[HSE06] S in place of Si at the interface of MoSi2(001) on Si(110), 1.59×10¹⁴ per cm² (remark: an idealized interface; the same calculation in r2SCAN failed its lab check): electron Schottky barrier height = 0.59 eV, barrier height for hole injection from the contact = 0.56 eV
[r2SCAN+rVV10] P41212 Ti5Si4(001) on Pnnm RuSb2(101): shortest nearest-neighbor distance across the interface = 2.37 Å, interface dipole = -1.26 eV
[r2SCAN+rVV10 with HSE06 band edges] hexagonal La(0001)/orthorhombic CaB2O4(001) stack (remark: this method failed a lab check: a barrier's change between two metals on one substrate): Ec − EF at the interface = 1.69 eV, EF − Ev at the interface = 5.53 eV
[r2SCAN with HSE06 band edges] AlN(0001)–CaMg2 interface (remark: this method failed its lab check): Ec − EF at the interface = 2.35 eV, EF − Ev at the interface = 3.26 eV